First-principles data

With ωB97M-V//ωB97X-D3(BJ), we obtain for CH2FCHF2⁺ → CHF2CHF⁺ + H (gas phase) (parent molecule: 1,1,2-trifluoroethane) (remark: not checked against measurements) an E_diss at 0 K of 2.08 eV.
With ωB97M-V//ωB97X-D3(BJ), we obtain for the gas-phase dissociation Si(CH2SiMe3)F3⁺ → SiF3 + CH2SiMe3⁺ (rearranged) (remark: not checked against measurements) an E_diss at 0 K of 1.21 eV.
With ωB97M-V//ωB97X-D3(BJ), we obtain for the gas-phase dissociation TaOBr⁺ → TaBr⁺ + O (remark: not checked against measurements) an E_diss at 0 K of 7.39 eV.
Calculations on the gas-phase dissociation OsCl4⁻ → OsCl3 + Cl⁻ with ωB97M-V//ωB97X-D3(BJ) (remark: not checked against measurements) yield an E_diss at 0 K of 3.31 eV.
Calculations on the gas-phase dissociation Ir(C5Me5)(C2H4)2⁺ → Ir(C2H4)2⁺ + C5Me5 with ωB97M-V//ωB97X-D3(BJ) (remark: not checked against measurements; a ground state's spin is unsure) yield an E_diss at 0 K of 5.01 eV.
With ωB97M-V//ωB97X-D3(BJ), we obtain for gas-phase fragmentation of the BClBr⁻ anion to BCl⁻ and atomic bromine (remark: not checked against measurements) an E_diss at 0 K of 4.22 eV.
Calculations on the gas-phase dissociation RhCp(CO)(N2)⁺ → RhCp(N2)⁺ + CO with ωB97M-V//ωB97X-D3(BJ) (remark: not checked against measurements; far from the other functionals) yield an E_diss at 0 K of 1.54 eV.
Calculations on the fragmentation of gas-phase RuCl2(NH2)⁺ to NH2⁺ and neutral RuCl2 with ωB97M-V//ωB97X-D3(BJ) (remark: not checked against measurements) yield an E_diss at 0 K of 4.53 eV.
Calculations on the gas-phase dissociation Si(allyl)H3⁺ → SiH3⁺ + allyl with ωB97M-V//ωB97X-D3(BJ) (remark: not checked against measurements) yield an E_diss at 0 K of 2.29 eV.
Calculations on the gas-phase dissociation SnMeBr⁻ → SnMe + Br⁻ with ωB97M-V//ωB97X-D3(BJ) (remark: not checked against measurements) yield an E_diss at 0 K of 1.39 eV.
Calculations on the gas-phase dissociation Fe(CO)3(CNMe)⁺ → Fe(CO)3 + CNMe⁺ (CNMe: methyl isocyanide) with ωB97M-V//ωB97X-D3(BJ) (remark: not checked against measurements; a ground state's spin is unsure) yield an E_diss at 0 K of 6.82 eV.
Calculations on the gas-phase dissociation SiH2(NMe2)⁻ → SiH(NMe2)⁻ + H with ωB97M-V//ωB97X-D3(BJ) (remark: not checked against measurements) yield an E_diss at 0 K of 3.22 eV.
Calculations on the gas-phase dissociation ZnMe(NiPr2)⁻ → Zn(NiPr2)⁻ + CH3 with ωB97M-V//ωB97X-D3(BJ) (remark: not checked against measurements; the ion is at best metastable) yield an E_diss at 0 K of 1.55 eV.
Calculations on the gas-phase dissociation SiMe2(vinyl)⁺ → SiMe(vinyl) + CH3⁺ with ωB97M-V//ωB97X-D3(BJ) (remark: not checked against measurements) yield an E_diss at 0 K of 6.26 eV.
With ωB97M-V//ωB97X-D3(BJ), we obtain for the gas-phase dissociation iPrOH⁺ → CH3CH(CH2)OH + H⁺ (parent molecule: isopropanol) (remark: not checked against measurements) an E_diss at 0 K of 7.95 eV.
Calculations on gas-phase fragmentation of the GaF2Cl⁻ anion to F⁻ and neutral GaFCl with ωB97M-V//ωB97X-D3(BJ) (remark: not checked against measurements) yield an E_diss at 0 K of 3.64 eV.
Calculations on the gas-phase dissociation AuCl(N2)⁻ (in loosely held pieces) → Au(N2)⁻ + Cl with ωB97M-V//ωB97X-D3(BJ) (remark: not checked against measurements; unsure, as CCSD(T) disagrees) yield an E_diss at 0 K of 3.13 eV.
With ωB97M-V//ωB97X-D3(BJ), we obtain for the gas-phase dissociation TiMeF2⁻ → TiMeF + F⁻ (remark: not checked against measurements; a ground state's spin is unsure) an E_diss at 0 K of 3.92 eV.
Calculations on the gas-phase dissociation Cu(dmap)⁻ → Cu⁻ + dmap (dmap: 1-dimethylamino-2-propoxo) with ωB97M-V//ωB97X-D3(BJ) (remark: not checked against measurements) yield an E_diss at 0 K of 2.40 eV.
Calculations on gas-phase fragmentation of the MoF5Cl⁻ anion to MoF5⁻ and atomic chlorine with ωB97M-V//ωB97X-D3(BJ) (remark: not checked against measurements) yield an E_diss at 0 K of 3.01 eV.
Calculations on the gas-phase dissociation AlMe2(NCO)⁻ → AlMe(NCO)⁻ + CH3 with ωB97M-V//ωB97X-D3(BJ) (remark: not checked against measurements) yield an E_diss at 0 K of 2.33 eV.
With ωB97M-V//ωB97X-D3(BJ), we obtain for ScCl3(CO)⁺ → ScCl2(CO)⁺ + Cl (gas phase) (remark: not checked against measurements) an E_diss at 0 K of 1.29 eV.
With ωB97M-V//ωB97X-D3(BJ), we obtain for the gas-phase dissociation TaCl(NH2)⁺ → TaCl⁺ + NH2 (remark: not checked against measurements; a ground state's spin is unsure) an E_diss at 0 K of 4.97 eV.
Calculations on the gas-phase dissociation YMeCl2⁺ → YCl2⁺ + CH3 with ωB97M-V//ωB97X-D3(BJ) (remark: not checked against measurements) yield an E_diss at 0 K of 0.89 eV.